1. FeB-type HfSi, (110) top surface, current along [001], single crystal with fully diffuse surfaces: r2SCAN + a Boltzmann size-effect model (remark: not checked against measurements; its bulk resistivity comes from a calculation that missed its lab check) ρ_film (5 nm, 295 K) 47.0 uOhm cm, ρ_film (10 nm, 295 K) 33.4 uOhm cm, ρ_film (20 nm, 295 K) 25.9 uOhm cm
2. wurtzite GaN (P63mc), As on N's site next to a vacancy of Ga, charge -2, spin 1/2, about Cs symmetry, nucleus: Ga with 4 N at 1.87 to 2.00 Å, 3.93 Å from the atom with the most spin, mean of 2 alike: HSE06 CQ(⁶⁹Ga) -26.0 MHz, quadrupole asymmetry parameter 0.39, N↑ − N↓ in the atom's Voronoi cell 0.002 electrons, s-orbital spin population in the atom's PAW sphere -0.001 electrons, d-projected spin magnetization within the atom's PAW sphere 0.002 electrons
3. amorphous indium gallium zinc oxide with an atomic ratio of In:Ga:Zn = 2:1:1, O atom (bonded to 3 In; to 4 In without the defect; 3.04 Å from the defect) at an O vacancy holding one H (charge -1; as H on metal; the missing O was bonded to 3 In and 1 Zn; nearest metals Ga at 1.6 Å, In at 1.7 Å, In at 2.4 Å, Zn at 3.0 Å and In at 3.6 Å): r2SCAN (remark: such values missed their lab check; a learned potential made the glass; metals trap two of the electrons, and in HSE06 such forms are almost never as stable as charge +1) ¹⁷O quadrupolar coupling constant C_Q -5.36 MHz, η (EFG) 0.74
4. Pd5AgP (P4/mmm), r2SCAN structure: HSE06 G/A (ballistic) across (001) 0.577 ×10¹⁵ S/m², G/A (ballistic) across (100) 0.521 ×10¹⁵ S/m², G/A (ballistic) across (110) 0.563 ×10¹⁵ S/m², G/A (ballistic) across (101) 0.548 ×10¹⁵ S/m², G/A (ballistic) across (111) 0.561 ×10¹⁵ S/m²
5. amorphous indium gallium zinc oxide with an atomic ratio of In:Ga:Zn = 5:1:3, H atom (neighbours Ga at 1.72 Å (which has 3 O), Zn at 1.77 Å (3 O); nearest O at 2.77 and 2.86 Å) at an O vacancy holding one H (charge +1; as H on metal; the missing O was bonded to 1 Ga and 2 Zn; nearest metals Ga at 1.9 Å, Zn at 2.0 Å, Zn at 2.3 Å, In at 3.0 Å and Ga at 3.4 Å): r2SCAN (remark: such values missed their lab check, which had only other elements; a learned potential made the glass) ²H C_Q 0.060 MHz, η (EFG) 0.34
6. α-quartz SiO2 (P3221), Os_Si defect, charge +1, spin 1/2, about C2 symmetry: HSE06 combined contribution of all oxygen atoms to the net spin magnetisation 0.35 electrons, combined contribution of all osmium atoms to the net spin magnetisation 0.63 electrons, combined contribution of all silicon atoms to the net spin magnetisation 0.02 electrons
7. Si-Si cleavage step in aqueous HF2⁻ etching of the silicon beneath the native oxide (modeled with the Si(OSiH3)2(SiH3)-SiH3 cluster), 3 further explicit waters, etchant at 1 mol/L, associative path: r2SCAN-D4/SMD//B3LYP-D4 (remark: this method missed its lab check) Gibbs free energy change from the separated reactants to the product complex at 25 °C -112.7 kJ mol⁻¹
8. amorphous indium gallium zinc oxide with an atomic ratio of In:Ga:Zn = 5:1:6, O atom (bonded to 2 In and 1 Zn; 2.84 Å from the defect) at an O vacancy (charge +2; the missing O was bonded to 2 In and 2 Zn; nearest metals Zn at 1.9 Å, In at 2.2 Å, In at 2.3 Å, Zn at 2.6 Å and Ga at 3.2 Å): HSE06 on r2SCAN geometries (remark: such values missed their lab check; a learned potential made the glass) ¹⁷O quadrupolar coupling constant C_Q 4.97 MHz